PBEsol + Boltzmann transport with a constant mean free path predicts that HfSiSe (hafnium silicon selenide) [P4/nmm, #129] (r²SCAN geometry) (remark: not checked against measurements) has a transverse orbital magnetoresistance ratio averaged over three axes for field times mean free path of 100 T nm of 4.9 %, a transverse orbital magnetoresistance ratio averaged over three axes for field times mean free path of 1000 T nm of 150 %, a longitudinal orbital MR (three-axis average, field × mean free path = 100 T nm) of 3.1 % and a longitudinal orbital MR (three-axis average, field × mean free path = 1000 T nm) of 41 %.

optB88-vdW//rev-vdW-DF2 predicts that the reaction BH2N(CH3)2* → BHN(CH3)2* + H* on Mo(111) (remark: not checked against measurements) has a ΔE_rxn (species adsorbed separately) of -0.20 eV.

DD-RSH-CAM gives the point defect Pᵢ in cubic yttrium oxide [Ia3̄, #206] (remark: a lower state may be missing; the host's gap may be too wide; this method missed its lab check) a (+3/+1) defect level above the top of the valence band of 4.39 eV, a (+3/+1) defect level below the bottom of the conduction band of 2.69 eV, a (+1/-1) defect level above the top of the valence band of 4.84 eV, a (+1/-1) defect level below the bottom of the conduction band of 2.24 eV, a (-1/-3) defect level above the top of the valence band of 5.16 eV and a (-1/-3) defect level below the bottom of the conduction band of 1.92 eV.

a mean-field microkinetic model on r2SCAN+rVV10//rev-vdW-DF2 (worse than guessing on published processes) predicts that thermal ALD of IrAl on Al/Ir-terminated IrAl(110) from IrCl(CO)3, then Al(CH3)3 (doses: 10 Pa for 2 s then 100 Pa for 10 s, with 5 s purges) (remark: this model missed its lab check; growth from the precursor alone may be false; the model has no sink for the precursor's carbon, so any that stays limits growth; saturation is unsure, as dense layers rebuild the surface; no growth of IrAl, with solid C favoured; that may be false, as this functional puts deposition too far uphill; not yet steady) has a net growth per cycle of aluminum at a deposition temperature of 100 °C of 0.0056 atoms/nm², a net growth per cycle of iridium at a deposition temperature of 100 °C of 0.062 atoms/nm², a net growth per cycle of aluminum at a deposition temperature of 200 °C of 0.15 atoms/nm² and a net growth per cycle of iridium at a deposition temperature of 200 °C of 0.15 atoms/nm².

harmonic transition-state theory on RPBE//rev-vdW-DF2 gives CH₂NH₂* dissociation into CH₂NH* and H* on the Si-terminated C49-TiSi₂(021) surface (a < c < b) (remark: the surface itself rearranges) a log10 k_fwd (s⁻¹) at 200 °C of 0.7, a log10 k_fwd (s⁻¹) at 300 °C of 2.9, a log10 k_fwd (s⁻¹) at 400 °C of 4.4 and a log10 of the reverse reaction rate per site in s⁻¹ at unit coverages and 300 °C of 3.7.

ωB97M-V/SMD//B3LYP-D4 with no outer waters gives the aqueous conversion of [Fe(C2H6NO)(H2O)4]²⁺ (octahedral, sextet, ligand bound by 1 alcohol O and 1 amine N) to [Fe(C2H7NO)(OH)(H2O)4]²⁺ (octahedral, sextet, ligand bound by 1 alcohol O, protonated at amine N) (balanced by liquid water; ligand, in any protonation state: ethanolamine) (remark: not checked against measurements) a standard Gibbs energy change at 25 °C of -0.6 kJ/mol.

scalar-relativistic LDA predicts that an isolated neutral Al–La atom pair (lowest state found, E(AB) − E(A) − E(B)) (remark: not checked against measurements) has an E_int at R = 0.6 Å of 769.3 eV, an E_int at R = 0.7 Å of 461.9 eV, an E_int at R = 0.8 Å of 287.3 eV, an E_int at R = 0.9 Å of 189.0 eV, an E_int at R = 1 Å of 131.1 eV and an E_int at R = 1.1 Å of 93.30 eV.

transition-state theory on rev-vdW-DF2//r2SCAN+rVV10 gives the reaction [C4H9O3P]H* + Hf(NMe2)4 → [C4H9O3P]Hf(NMe2)3* + HNMe2 (Hf(NMe2)4 = tetrakis(dimethylamido)hafnium) at a full inhibitor layer of butylphosphonic acid (bound by BuPO3H2 → PC4H10O3* + ½ H2; 5.6 per nm²) on TiN (100), bare (A = 1.78 nm², P = 10 Pa) (remark: not checked against measurements; from a constrained structure, not a true saddle; its electronic state is in doubt; the final products' energy is unknown; with estimated vibrations) a log10(r_net / s⁻¹) per site at 150 °C, competing reactions neglected of -84.8, a log10(r_net / s⁻¹) per site at 250 °C, competing reactions neglected of -70.0 and a log10(r_net / s⁻¹) per site at 350 °C, competing reactions neglected of -60.0.